First-principles data

| Crystal | Space group | Case | Functional | Remark | Result |
|---|---|---|---|---|---|
| SrCa2P2O8 | R-3m | uniaxial [0001] strain of +1.2% | vdW-DF-cx | - | hole effective mass (harmonic mean over directions) 1.953 m0 |
| CuCsF2 | R-3m | - | PW91 | doubtful | hole effective mass (harmonic mean over directions) 5.158 m0 |
| fluorite CdF2 | Fm-3m | -4.5% uniaxial strain along [110] | r²SCAN | doubtful | hole effective mass (harmonic mean over directions) 2.178 m0 |
| HfZr2SiO8 | C2/m | -3% uniaxial strain along [100], other dimensions held | GGA-PBEsol | - | hole effective mass (harmonic mean over directions) 2.877 m0; strain energy 8.989 meV atom⁻¹; uniaxial stress σ (positive in tension) -8.164 GPa |
| ZnPbO2 | P4mm | - | LDA | doubtful | hole effective mass (harmonic mean over directions) 0.823 m0 |
| PbTi2Ba3O9 | Amm2 | - | GGA-PBE | doubtful | hole effective mass (harmonic mean over directions) 1.522 m0 |
| ordered Sn0.75Si0.25C | P-43m | (001)-plane biaxial strain: -0.5% | GGA-PBEsol | - | hole effective mass (harmonic mean over directions) 0.495 m0; strain energy 0.615 meV atom⁻¹; average in-plane stress (tensile positive) -1.299 GPa |
| AlAs | - | using the AlP cell parameters | GGA-PBEsol | - | hole effective mass (harmonic mean over directions) 0.269 m0 |
| Sc2BiLaO6 | P-3m1 | - | LDA | - | hole effective mass (harmonic mean over directions) 1.513 m0 |
| ZrSi7C8 | P3m1 | - | GGA-PBEsol | - | hole effective mass (harmonic mean over directions) 1.047 m0 |
| ordered Hf0.25Zr0.25Ti0.5O2 | C222 | (100)-plane biaxial strain: +2% | GGA-PBE | doubtful | hole effective mass (harmonic mean over directions) 3.220 m0 |
| AlGa5P6 | P3m1 | uniaxial [1-100] strain of +1%, laterally clamped | GGA-PBEsol | - | hole effective mass (harmonic mean over directions) 0.254 m0 |
| GeHf2N4 | Pm | - | mBJ | doubtful | hole effective mass (harmonic mean over directions) 2.198 m0 |
| Ta2O5 | Cmmm | +1% biaxial strain in the (100) plane | GLLB-SC | doubtful | hole effective mass (harmonic mean over directions) 2.889 m0 |
| PbGeSiO6 | P2 | - | SCAN | - | hole effective mass (harmonic mean over directions) 2.866 m0 |
| half-Heusler PdScSb | F-43m | - | revPBE | - | hole effective mass (harmonic mean over directions) 0.311 m0 |
| Y2GeSnO7 | Cm | -2.25% biaxial strain parallel to (010), zero out-of-plane strain | GGA-PBE | doubtful | hole effective mass (harmonic mean over directions) 3.518 m0 |
| ScLaO3 | P21/m | using the LaYO3 cell parameters | mBJ | - | hole effective mass (harmonic mean over directions) 2.401 m0 |
| YSeH | P-6m2 | +1.5% biaxial strain parallel to (0001), zero out-of-plane strain | mBJ+SOC | - | hole effective mass (harmonic mean over directions) 0.304 m0 |
| ordered AlAs0.5Sb0.5 | P-4m2 | +3% biaxial strain parallel to (001), zero out-of-plane strain | revPBE | - | hole effective mass (harmonic mean over directions) 0.128 m0; strain energy 17.94 meV atom⁻¹; average in-plane stress (tensile positive) 3.291 GPa |
| ordered KCl0.75Br0.25 | Pmmm | - | GGA-PBE | - | hole effective mass (harmonic mean over directions) 0.958 m0 |
| ordered MgSn0.5Ge0.5N2 | Pc | - | GGA-PBE | - | hole effective mass (harmonic mean over directions) 0.501 m0 |
| Al3Ga3P2As4 | P3m1 | - | optB88-vdW | - | hole effective mass (harmonic mean over directions) 0.199 m0 |
| GeTi2O6 | C222 | - | GGA-PBE | doubtful | hole effective mass (harmonic mean over directions) 2.339 m0 |
| TiSi4C5 | R3m | pressure: 4 GPa | GFN1-xTB (tight binding) | - | hole effective mass (harmonic mean over directions) 1.188 m0 |
| ordered Sn0.5Si0.5O2 | P-421m | (001)-plane biaxial strain: -0.75% | PBE+D3 | - | hole effective mass (harmonic mean over directions) 1.588 m0 |
| TaBiBa2O6 | R-3 | - | LDA | doubtful | hole effective mass (harmonic mean over directions) 0.413 m0 |
| LiCl | P63/mmc | - | GGA-PBE | doubtful | hole effective mass (harmonic mean over directions) 1.893 m0 |
| BiSbSeTe2 | R3m | - | TASK | - | hole effective mass (harmonic mean over directions) 0.069 m0 |
| Ba2TiZrO6 | P4/mmm | -1% uniaxial strain along [100] | PBEsol+U | doubtful | hole effective mass (harmonic mean over directions) 1.253 m0 |
| ordered Hg0.25Zn0.75Se0.5Te0.5 | Pmm2 | uniaxial [100] strain of +1.5%, laterally clamped | PBEsol+D3(BJ) | - | hole effective mass (harmonic mean over directions) 0.097 m0 |
| HfSnGe2O8 | I-4 | +1.6% uniaxial strain along [001] | GGA-PBEsol | doubtful | hole effective mass (harmonic mean over directions) 1.134 m0 |